BEEF-vdW run on ordered inverse spinel zinc orthotitanate (remark: doubtful: it includes the strain energy of another functional's geometry) finished: E_form = -2.14 eV per atom; vs observed: formation enthalpy = -1649.8 kJ/mol (tetragonal, 298 K)
rev-vdW-DF2 run on Hf2Ge (I4/mcm, tetragonal), Zr atom occupying a Hf lattice site (Zr_Hf), 1 in 16 (remark: doubtful: it includes the strain energy of another functional's geometry) finished: substitution energy = -0.12 eV
r²SCAN+D3(BJ)-ATM run on Ru6IrAg (P4/mmm), neutral O interstitial, 32-atom cell, from the pure elements finished: formation energy = -0.16 eV
LDA run on ordered PbS0.4Se0.2Te0.4(010) slab (C2/m, monoclinic), 4.4 Å film finished: electron affinity = 3.46 eV
rVV10 run on InSb3STe5 (Cm, monoclinic), freestanding sheet, 2 layers finished: energy of cleavage = 0.44 J/m²
MACE-MPA-0 (machine-learned potential) run on TiNb4TaC6 (P1, triclinic), neutral Nb vacancy (V_Nb) (site 1 of 4), 36-atom cell, from the pure elements finished: formation energy = 4.94 eV
PET-OMat-S+D3(BJ) (machine-learned potential) run on ordered Hf0.75Ti0.25Se2 (P-3m1, trigonal), Br atom occupying a Se lattice site (Br_Se) (site 3 of 4), 1 in 24 finished: substitution energy = -0.82 eV
TASK run on ZrTaAg(100) slab (P4/nmm, tetragonal), 6.8 Å film finished: density of electronic states g(E) within roughly 0.2 eV on either side of the Fermi level = 0.955 states/eV per atom
PET-OMat-S (machine-learned potential) run on YZrZn (Cmcm, orthorhombic), neutral interstitial Ar (Ar_i), 36-atom cell, from the pure elements finished: formation energy = 2.94 eV
vdW-DF-C09 run on Zn3Ga2Si3N8 (Cmm2, orthorhombic), neutral Zn on the Ga site (Zn_Ga) (next to 2 N), 32-atom cell (remark: doubtful) finished: M_tot per cell = 0.000 Bohr magnetons, largest atomic spin magnetic moment = 0.000 Bohr magnetons
HSE12s run on AgHS (Ama2), (110) surface, 6.5 Å film finished: computed Eg^dir = 3.433 eV
DD-RSH-CAM run on Ba2AgCuTe2F2 (P-4m2), neutral F vacancy (site 2 of 2), 32-atom cell (remark: doubtful) finished: computed largest energy gap near the Fermi level = 1.229 eV